DFT results

According to transition-state theory on r2SCAN+rVV10 (no better than guessing on published processes), the initial uptake of Mo(CO)6 after the inhibitor N,N-dimethylaniline (100 Pa; a full layer wherever it stays) on bare W(110) versus amorphous Si3N4 with 4.3 NH2 and 4.3 NH per nm² (precursor at 10 Pa) (remark: this method missed its lab check on sticking probabilities; first steps on ideal surfaces, not a film's selectivity; one patch of a glass that a learned potential made; the slab has a lower form; this approach missed its lab check on selectivity; uptake on W(110) may be too low) has a log10 of the uptake rate on W(110) over that on Si3N4 (150 °C) of 6.2, a log10 of the uptake rate on W(110) over that on Si3N4 (250 °C) of 4.6 and a log10 of the uptake rate on W(110) over that on Si3N4 (350 °C) of 3.5.